We ran HSE06 on the cesium lithium hafnium sulfide Cs2Li2HfS4 (space group C222, orthorhombic) and found that its electron effective mass m* is 0.84 m₀.

When the tantalum vanadium oxide TaVO5 (space group Pmc21, orthorhombic) ((001) plane strained biaxially by +4.5%, remaining dimensions unchanged) is calculated with LDA, the electron effective mass m* is 1.31 m₀.

We ran LDA on PbGeBr4 (space group C2/m) and found that its electron effective mass m* is 0.32 m₀.

When Mg2Cd3S3Se2 (space group R3m, rhombohedral) is calculated with PBEsol, the electron effective mass m* is 0.14 m₀.

We ran PBEsol+D3(BJ) on CsCl-type barium sulphide (at a pressure of 6 GPa) and found that its electron effective mass m* is 0.26 m₀.

We ran PBEsol on Pb2MgSn3S6 (space group C2/m) (remark: doubtful: the gap is so narrow that the bands may be inverted) and found that its electron effective mass m* is 0.14 m₀.

We ran HLE17 on the tin cadmium zinc selenide SnCdZnSe3 (space group Imm2, orthorhombic) and found that its electron effective mass m* is 0.42 m₀.

When the lead zinc telluride PbZnTe2 (space group P3m1, trigonal) is calculated with PBEsol, the electron effective mass m* is 0.46 m₀.

We ran TASK on Sr4GeSeBr2 (space group P2/m, monoclinic) (remark: doubtful) and found that its electron effective mass m* is 0.45 m₀.

When CaCdC2O6 (space group R-3, rhombohedral) (in the unit cell of CaMgC2O6) is calculated with PBEsol, the electron effective mass m* is 1.13 m₀.

When the cesium copper phosphide CsCu2P (space group I41/amd, tetragonal) (at a pressure of 0.5 GPa) is calculated with GLLB-SC, the electron effective mass m* is 0.52 m₀.

When the indium aluminum phosphide In5AlP6 (space group Pm, monoclinic) ((010) biaxial strain, ε = +0.75%) is calculated with PBEsol, the electron effective mass m* is 0.07 m₀.